Simulation summary

## Mo4W5 (P-3m1), on the lattice of Ta4W5
PBEsol results
bulk modulus: 240 GPa

## YZrTaO6 (P-31c)
SevenNet-l3i5 (machine-learned potential) results
bulk modulus: 145 GPa

## Nb3MoC4 (R-3m)
r2SCAN results
bulk modulus: 320 GPa

## IrCoZn6 (Pmm2)
MACE-MPA-0 (machine-learned potential) results
bulk modulus: 121 GPa

## CuHg2GaS4 (Ama2)
SevenNet-l3i5 (machine-learned potential) results
bulk modulus: 60 GPa

## Au2AlInO4 (R-3m)
PBEsol results
bulk modulus: 158 GPa

## AuScO2 (R-3m)
SevenNet-l3i5 (machine-learned potential) results
bulk modulus: 132 GPa

## B3AlP4 (Amm2)
r2SCAN results
bulk modulus: 134 GPa

## CsRbBa2P2 (P-4m2)
HSE06 results
bulk modulus: 23 GPa

## Ce2Ru2Al2C (C2/m)
PET-OMat-S (machine-learned potential) results
bulk modulus: 89 GPa

## Hf2Si (Pnma)
r2SCAN results
bulk modulus: 138 GPa

## La3RhSe2 (I4/mmm)
HSE06 results
bulk modulus: 65 GPa

## ThSF2 (Pmmn)
SevenNet-l3i5 (machine-learned potential) results
bulk modulus: 119 GPa

## VFe2Ni5 (I4/mmm)
PBEsol results
remark: doubtful
bulk modulus: 219 GPa

## Ce2MoO6 (I-42m)
PET-OMat-S (machine-learned potential) results
bulk modulus: 90 GPa

## La2PdPtGe2N2 (P-4m2)
PET-OMat-S (machine-learned potential) results
bulk modulus: 121 GPa

## Y2PdAu3Ga4 (P-4m2), on the lattice of Y2PdCu3Ga4
PBEsol results
remark: doubtful: the result may have an error that comes from the set-up or the analysis
bulk modulus: 172 GPa

## Ge3P4 (P-43m)
r2SCAN results
bulk modulus: 63 GPa

## Ta2Mn3Au (P6_3/mmc)
MACE-MPA-0 (machine-learned potential) results
bulk modulus: 217 GPa

## Hf4CN (I41md)
PBEsol results
bulk modulus: 196 GPa

## Na2AuBi (Cmcm)
PET-OMat-S (machine-learned potential) results
bulk modulus: 24 GPa

## HgBi2 (P-3m1)
vdW-DF2 results
bulk modulus: 21 GPa

## NbAg2 (Immm), on the lattice of NbPt2
HSE06 results
bulk modulus: 223 GPa

## CoPt2In3 (P-3m1)
r2SCAN results
remark: doubtful: the cell is unstable against strain in DFT
bulk modulus: 128 GPa